Formula	System	Method	Remark	Lower limit on log10 of the uptake rate on the bare Si surface normalized to that on Si₃N₄ at 400 °C	Lower limit on log10 of the uptake rate on the bare Si surface normalized to that on Si₃N₄ at 500 °C	Lower limit on log10 of the uptake rate on the bare Si surface normalized to that on Si₃N₄ at 600 °C	Upper bound of log₁₀ of the uptake rate on bare silicon relative to Si₃N₄ at 400 °C	Upper bound of log₁₀ of the uptake rate on bare silicon relative to Si₃N₄ at 500 °C	Upper bound of log₁₀ of the uptake rate on bare silicon relative to Si₃N₄ at 600 °C
bare Si(100), with buckled dimers (p(2×2)) versus amorphous Si3N4 with 4.3 NH2 and 4.3 NH per nm²	initial uptake of PH3 with no inhibitor, precursor at 10 Pa	transition-state theory on rev-vdW-DF2//r²SCAN+rVV10 (no better than guessing on published processes)	this method missed its lab check on sticking probabilities; first steps on ideal surfaces, not a film's selectivity; one patch of a glass that a learned potential made; the limits are for a further step that takes 1 s or no time; the slab has a lower form; this approach missed its lab check on selectivity; uptake on Si3N4 may be too low; uptake on bare Si may be too low	7.3	4.9	2.9	17.1	16.8	15.3